{"compound": "chalcopyrite copper aluminium disulphide", "method": "HSE", "theoretical band gap [eV]": 3.14, "observed": "band gap = 3.5 eV (chalcopyrite, 298 K)"}
{"compound": "Ni2TlS2", "space_group": "I4/mmm", "method": "GGA-PBE", "density [g/cm³]": 6.86, "energy above competing phases [meV/atom]": 41, "cohesive energy [eV/atom]": 3.86, "states at Fermi level [per eV per atom]": 0.94}
{"compound": "GdSr2NaO4", "space_group": "Cmmm", "method": "r²SCAN", "largest atomic moment [μB]": 6.86, "magnetisation [T]": 0.00, "lead of parallel spins over the best other order [meV per magnetic atom]": -2}
{"compound": "Ga2Zr", "space_group": "P4/nmm", "method": "r²SCAN", "net moment [μB per atom]": 0.00}
{"compound": "ZnTe, doped with 10^17.8 cm⁻³ P, grown at 900 °C with anion share 0.35", "method": "HSE (33% exchange) defect energies with mass action", "log10 of the holes per cm³": 17.69, "log10 of the compensating charge per cm³": 13.48, "supersaturation [eV]": -0.700}
{"compound": "Al3Ba", "space_group": "R-3m", "method": "r²SCAN", "volume [Å³ per atom]": 23.7}
{"compound": "Rh4AcKAs4", "space_group": "C2/m", "method": "r²SCAN+rVV10", "density [g/cm³]": 8.03, "energy above competing phases [meV/atom]": 45, "cohesive energy [eV/atom]": 4.84, "states at Fermi level [per eV per atom]": 0.46}
{"compound": "C15 Ru2La", "system": "(111) slab", "method": "GGA-PBE", "surface energy [J/m²]": 1.24}
{"compound": "Hf2Ge3Sb", "space_group": "Cmcm", "method": "r²SCAN", "net moment [μB per atom]": 0.00}
{"compound": "ZnLa2O4", "space_group": "Cmce", "method": "HSE", "theoretical least direct gap [eV]": 3.29}
{"compound": "diamond NV⁻ (back-site Si, ¹³C abundance 0.555%, ²⁹Si abundance 10%) at strain ε = (+0.5, +0.5, 0)%", "method": "PBE (216 sites) and PyCCE", "contact coupling a of ¹³C at C1 [MHz]": 126, "nuclear memories per centre": 0.287, "Ramsey time T2* [µs]": 3.41, "Hahn-echo time T2 [ms]": 1.77}
{"compound": "ZrO4Te", "space_group": "P21/c", "system": "(100) slab", "method": "HSE06, with the vacuum from r²SCAN+rVV10", "ionisation energy by HSE06 [eV]": 6.41, "electron affinity by HSE06 at the most stable face [eV]": 1.58}